Simulation summary

[B3LYP-D4/C-PCM with 12 explicit outer waters] FeF5(H2O)²⁻ (aq), octahedral, sextet: average iron–fluorine bond length = 1.955 Å, average Fe–OH₂ bond length = 2.120 Å, number of H-bonds donated to outer-shell waters = 2, number of hydrogen bonds accepted from outer-sphere water molecules = 9
[B3LYP-D4/C-PCM with 12 explicit outer waters] [FeF2(OH)(H2O)3]- in aqueous media, octahedral, quintet: average iron–fluorine bond length = 2.089 Å, mean bond length ⟨Fe–OH⟩ = 2.021 Å, average Fe–OH₂ bond length = 2.281 Å, number of H-bonds donated to outer-shell waters = 7, number of hydrogen bonds accepted from outer-sphere water molecules = 8
[B3LYP-D4/C-PCM with 12 explicit outer waters] [FeF4(H2O)2]- in aqueous media, octahedral, sextet: average iron–fluorine bond length = 1.936 Å, average Fe–OH₂ bond length = 2.112 Å, number of H-bonds donated to outer-shell waters = 4, number of hydrogen bonds accepted from outer-sphere water molecules = 6